Computed values

r2SCAN meta-GGA gives C₄H₆ClLiN₂ (space group Pca2₁, #29) a powder d of 0.52 pm/V, a largest d with pump and harmonic polarised alike of 0.81 pm/V and a Miller ratio of 0.247 pm/V.

r2SCAN meta-GGA gives SrTe3O8 (space group P42/m) a mean longitudinal polar phonon of 60 meV.

r2SCAN meta-GGA predicts that TiMnIrSi (space group F-43m, #216) (at 600 K) has a lattice thermal conductivity of 8.3 W/(m K), an isotopically pure lattice thermal conductivity of 8.4 W/(m K), a lattice thermal conductivity in 100 nm grains of 6.2 W/(m K), a lattice thermal diffusivity of 2.6 mm²/s, an isochoric heat capacity of 3.15 MJ/(m³ K) and a heat capacity weighted anharmonic linewidth percent of frequency of 1.1.

r2SCAN+rVV10 gives GeSb2Te4 (space group R3m) a highest mode slope of 2.4 cm-1/GPa, a highest mode Gruneisen parameter of 0.40, a least Gruneisen parameter of modes from 50 cm-1 of 0.4 and a bulk modulus of 30 GPa.

r2SCAN meta-GGA gives KYb(BH₄)₄ (space group C2/c, #15) a nearest neighbours (B–H) of 1.20 Å, a nearest neighbours (Yb–H) of 2.23 Å and a nearest neighbours (K–H) of 2.67 Å.

r2SCAN meta-GGA gives LaZn₃As₃ (space group Pnma, #62) (at 300 K) a cubic forces at classical thermal displacements percent of harmonic of 23, a four phonon percent of heat carrying phonons scattering of 8 and a tunnelling percent of conductivity of 13.

r2SCAN meta-GGA predicts that gamma-manganese tetraphosphide has an isochoric specific heat at 298 K of 0.551 J/(g K).

r2SCAN meta-GGA predicts that Nd₃TaO₇ (space group C222₁, #20) (remark: without LO-TO splitting) has a top optical phonon of 841 cm⁻¹.

r2SCAN meta-GGA gives wurtzite MgSe (space group P63mc) a band gap's slope at 300 K (by thermal expansion) of -0.16 meV/K, a band gap's zero point shift (by thermal expansion) of -35 meV and a band gap's shift at 300 K (by thermal expansion) of -62 meV.

Measurements on PtCu3 (Pm-3m) find a resistivity of 2.7 μΩ cm (ordered L1_2, 298 K, phonon part only, residual resistivity subtracted). PBEsol with spin–orbit coupling gives L12 PtCu₃ a resistivity at 300 K of 4.3 μΩ cm.

r2SCAN meta-GGA gives Ca₃Ga₅ (space group Cmcm, #63) a resistivity at 300 K of 34.0 μΩ cm.

r2SCAN meta-GGA gives Rb₂Al₂Sb₂O₇ (space group P-3m1, #164) (at 300 K) a lattice thermal conductivity within one 100 nm grain (a) of 2.9 W/(m K), a lattice thermal conductivity within one 100 nm grain (b) of 2.9 W/(m K) and a lattice thermal conductivity within one 100 nm grain (c) of 1.3 W/(m K).

r2SCAN with spin–orbit coupling predicts that electron transport in CdPtF₆ (space group R-3, #148) has a highest power factor over relaxation time (300 K) of 20 ×10¹⁰ W/(m K² s), a highest power factor over relaxation time (600 K) of 34 ×10¹⁰ W/(m K² s) and a highest power factor over relaxation time (900 K) of 38 ×10¹⁰ W/(m K² s).

r2SCAN meta-GGA gives CaAu₅ (space group F-43m, #216) a highest phonon frequency of 218 cm-1, a mean phonon frequency of 89 cm-1, a Debye temperature of the mean phonon frequency of 172 K, a widest phonon gap of 22 cm-1, a zero point energy of 16.6 meV/atom and an isochoric specific heat at 298 K of 0.143 J/(g K).

r2SCAN meta-GGA gives wurtz-stannite Cu₂HgSiS₄ a vibrational free energy (50 K) of 40 meV/atom, a vibrational free energy (100 K) of 35 meV/atom, a vibrational free energy (200 K) of 17 meV/atom, a vibrational free energy (298 K) of -11 meV/atom, a vibrational free energy (600 K) of -139 meV/atom and a vibrational free energy (1000 K) of -366 meV/atom.

r2SCAN meta-GGA predicts that Cu₃MgScSe₄ (space group P-43m, #215) has a strongest infrared line of 331 cm-1, a strongest infrared line's intensity of 979 km/mol, a total infrared intensity of 1653 km/mol and a highest polar longitudinal frequency of 353 cm-1.

r2SCAN meta-GGA predicts that Pb7Br2F12 (space group P-6) (remark: has imaginary modes) has an electronic permittivity of 3.86, a refractive index of 1.97, a birefringence of 0.057, a reflectance below the gap of 0.106, an electronic polarisability of 43.4 Å³ per formula unit and a highest polar longitudinal frequency of 349 cm-1.

r2SCAN and r2SCAN+rVV10 gives BaYAgTe3 (space group Cmcm) a static permittivity of 15.5.

HSE06 hybrid DFT predicts that MnHfTiO₆ (space group P4₂nm, #102) has an electronic permittivity of 5.95, a refractive index of 2.44, a birefringence of 0.154, a reflectance below the gap of 0.175 and an electronic polarisability of 14.4 Å³ per formula unit.

r2SCAN+rVV10 gives Ba₂Ca₂P₂O (space group I4/mmm, #139) a rms displacement at 298 K (O, c) of 0.108 Å and a rms displacement at 298 K (O, perpendicular to c) of 0.077 Å.

HSE06 with spin–orbit coupling predicts that Cu₂MgGeTe₄ (space group I-42m, #121) has a undoped Seebeck coefficient with scattering by density of states (600 K) of -133 μV/K and a undoped Seebeck coefficient with scattering by density of states (900 K) of -35 μV/K.

r2SCAN meta-GGA predicts that SnW₂O₈ (space group P2/c, #13) (at 600 K) has a lattice thermal conductivity (a) of 4.8 W/(m K), a lattice thermal conductivity (b) of 3.8 W/(m K) and a lattice thermal conductivity (c) of 5.0 W/(m K).

r2SCAN meta-GGA predicts that Y₄Ru₃Zn (space group P4/mmm, #123) has an electron phonon coupling lambda of 0.23, a three lowest branches share of lambda of 22 %, a superconducting temperature of 0.00 K, a superconducting temperature anisotropic of 0.00 K, a Sommerfeld coefficient with phonon enhancement of 12 mJ/(K² mol of formula units) and a states of both spins at Fermi level of 0.52 per eV per atom.

r2SCAN meta-GGA gives Na₂CaP₄O₁₂ (space group P4/nbm, #125) (at 600 K) a lattice thermal conductivity of 1.7 W/(m K), an isotopically pure lattice thermal conductivity of 1.7 W/(m K), a lattice thermal conductivity in 100 nm grains of 1.6 W/(m K), a lattice thermal diffusivity of 0.58 mm²/s, an isochoric heat capacity of 2.93 MJ/(m³ K) and a heat capacity weighted anharmonic linewidth percent of frequency of 5.8.